Calculated properties

formula; symmetry; functional; formation energy [eV/atom]
CdHgSTe; P3m1; LDA; -0.33